First-principles data

We ran DFT (PBEsol) on the band of the rock of CH3 bonded to Si (the 3rd highest in wavenumber of 3 such; one mode per cell) at the reacting site before the step O-SiMe3* + [AlMe2(OiPr)]2 → O-Al2Me3(OiPr)2* + SiMe4 (earlier: SiMe3(NMe2) binds at O-H and loses NMe2 as HNMe2) on α-cristobalite SiO2(101) with 4.9 single silanols per nm² (1.6 nm² cell) (remark: not checked against measurements; less sure, as it couples to atoms that were held) and found that its infrared intensity (per cell, field normal to the surface) is 0.0 km/mol.